DFT results

Within PET-OMat-S (machine-learned potential), Ba2OS (R-3m) (-1% biaxial strain in the (0001) plane) is found to have an energy relative to the unstrained cell of 1.602 meV/atom and a mean in-plane stress, positive in tension of -0.946 GPa.
Within GGA-PBEsol, Sn2GeO3 (P-6m2, #187) is found to have an energy of formation of -0.8 eV/atom.